Simulation summary

crystal & space group & case & theory & remark & result \\
\hline
InO₆Y₃ & R3̄ & substitutional zinc impurity at the indium site (site 2 of 2), 1 of 4 replaced & DFT-PBEsol & - & net spin moment of the cell 1 μB; largest spin moment on one atom 0.105 μB \\
C₂GeInTi₄ & P6̄m2 & - & N12 & - & density of states within about 0.2 eV of the Fermi level 0.418 states/eV per atom \\
Ba₂GeMg₂Si & Pmc2₁ & - & DFT-r2SCAN & - & shear modulus (Hill average) 21.88 GPa; Young's modulus (Hill average) 54.06 GPa; energy of mixing from BaMgSi and BaMgGe in the Pnma structure 0.146 meV/atom; Poisson's ratio (Hill average) 0.235; longitudinal speed of sound in a polycrystal 3.889 km/s; transverse speed of sound in a polycrystal 2.288 km/s \\
Br₆Cu₂Sn & - & neutral antisite copper on the tin sublattice in a sheet, 36 atoms per supercell, pure elements as reference & PET-OMat-S+D3(BJ) (machine-learned potential) & - & defect formation energy 2.23 eV \\
Ag₂HgLa₄Sn & Pmmm & - & DFT-HSE06 & - & energy of formation -0.50 eV/atom \\
NbRu₃(0001) surface & P6₃/mmc & 4.3 Å thin film & DFT-r2SCAN & - & mean distance to the nearest neighbour 2.542 Å; distance between the film's outermost nuclei 2.041 Å; shortest distance between two atoms 2.542 Å \\
OSc₃ & P6₃/mcm & neutral native scandium interstitial, 24 atoms per supercell & DFT-PBEsol & - & density of states within about 0.4 eV of the Fermi level 0.969 states/eV per atom \\
CsCl-type PdSc & - & substitutional gold impurity at the palladium site, 1 of 16 replaced & r2SCAN+SOC & - & density of states within about 0.4 eV of the Fermi level 0.641 states/eV per atom \\
tetragonal TlS & I4/mcm & (101) surface, 5.1 Å film & SCAN & - & electron affinity 3.55 eV \\
H₆HfK₂ & P6̄2m & substitutional cesium impurity at the potassium site, 1 of 12 replaced & WC & doubtful: it includes the strain energy of another functional's geometry & substitution energy 0.47 eV \\
Cu₃Sn(311) surface & Pm3̄m & 10.3 Å thin film & DFT-r2SCAN & - & surface energy 1.08 J/m2 \\
CaMg₂O₇Ti₂ & Imm2 & substitutional lanthanum impurity at the calcium site, 1 of 4 replaced & DFT-r2SCAN & - & lattice constant a 3.948 Å; lattice constant b 16.41 Å; lattice constant c 4.076 Å; mean distance from the doped site to its 8 nearest neighbours 2.646 Å; change in volume per atom -0.077 % \\